Computed values

Crystal  Theory  Remark  Rate per path of hopping in the easiest direction (25 °C) [s⁻¹]  Rate per path of hopping in the easiest direction (100 °C) [s⁻¹]  Rate per path of hopping in the easiest direction (250 °C) [s⁻¹]  Rate per path of hopping in the easiest direction (400 °C) [s⁻¹]
isolated Ru adatom on Ru(0001) with 0.25 ML of Cr substituted into the surface layer  transition-state theory on RPBE with PBEsol's prefactor  not checked against measurements; functionals disagree on its spin; the added element's arrangement is assumed  220  23000  4.7e+06  9e+07
a single Ru adatom on Cu(111) with In in a quarter of its top layer  transition-state theory on RPBE with r2SCAN+rVV10's prefactor  not checked against measurements; functionals disagree on its spin; the added element's arrangement is assumed  230  24000  4.7e+06  8.9e+07